First-principles data

| formula | space group | case | functional | remark | result |
|---|---|---|---|---|---|
| HIOSr | P63mc | (11-20) face, 4.2 Å thick | PBEsol | - | EA 2.00 eV |
| AlAu2La2 | P4/mbm | - | SevenNet-l3i5 (machine-learned potential) | doubtful: it relaxed to a cell whose proportions differ from the given one's by over 8% | formation enthalpy -0.72 eV atom⁻¹ |
| AlCuLaSi2 | I-4m2 | neutral La-on-Al antisite defect (LaAl), calculated in a cell of 25 atoms | r²SCAN | - | density of states within about 0.4 eV of the Fermi energy 0.369 states/eV per atom |
| Ti3IrRh2 | P4/mmm | V substituting for Ti (next to 8 Rh and 4 Ti), 1 in 12 | r2SCAN+D3(BJ) | - | density of states within about 0.4 eV of the Fermi energy 0.897 states/eV per atom; degree of spin polarisation around EF 5.43 %; maximum local spin moment 1.887 μ_B |